DFT results

Calculations on B19 MoRh in Pmma (+2.4% uniaxial strain along [010], other dimensions held) with DFT (PBEsol) (remark: doubtful) yield an E(ε) − E(0) of 13.48 meV atom⁻¹. With DFT-LDA, we obtain for tetragonal In1 N4 Sc3 in P4/mmm, no. 123 (uniaxial [001] strain of +1%) an E(ε) − E(0) of 1.077 meV atom⁻¹ and a uniaxial stress σ (positive in tension) of 3.080 GPa. Calculations on Ir4P4Te3S in R3 (+3% biaxial strain in the (0001) plane) with BLYP yield an E(ε) − E(0) of 22.73 meV atom⁻¹ and an average in-plane stress (σ<sub>xx</sub> + σ<sub>yy</sub>)/2 (tensile > 0) of 6.008 GPa. With DFT-LDA, we obtain for hexagonal Pb1 Te1 in P6<sub>3</sub>/mmc, no. 194 (uniaxial [11-20] strain of -1.6%) an E(ε) − E(0) of 0.744 meV atom⁻¹ and a uniaxial stress σ (positive in tension) of -0.514 GPa. Calculations on orthorhombic Cd1 Pb1 Se4 Sn2 in Pmmm, no. 47 (applied [100]–[010] shear of +3.38%) with sX-LDA yield an E(ε) − E(0) of 1.626 meV atom⁻¹ and a σ<sub>shear</sub> of 0.603 GPa. With DFT (PBEsol), we obtain for MgZnO2 in C2/m (-3% uniaxial strain along [010]) an E(ε) − E(0) of 7.692 meV atom⁻¹ and a uniaxial stress σ (positive in tension) of -8.296 GPa. Calculations on tetragonal Mg2 S1 Se1 in I-42d, no. 122 (under biaxial strain of -1% in the (001) plane) with r2SCAN meta-GGA yield an E(ε) − E(0) of 0.827 meV atom⁻¹ and an average in-plane stress (σ<sub>xx</sub> + σ<sub>yy</sub>)/2 (tensile > 0) of -0.537 GPa. With DFT (PBEsol), we obtain for tetragonal Br8 Ca1 Sr3 in I4/mmm, no. 139 (uniaxial [001] strain of +1.5%) an E(ε) − E(0) of 1.320 meV atom⁻¹ and a uniaxial stress σ (positive in tension) of 0.884 GPa.